When monoclinic Ca$_3$Au$_4$In$_7$ [C2/m, #12] is calculated with r2SCAN meta-GGA (remark: metallic, and in good metals electrons carry most of the heat), the B/G ratio is 2.70, the speed of sound (longitudinal) is 3.40 km s⁻¹, the transverse sound velocity is 1.69 km s⁻¹, the average sound velocity is 1.90 km s⁻¹, the T$_{Debye}$ is 197 K and the minimum lattice thermal conductivity κ$_{min}$ is 0.46 W m-1 K-1.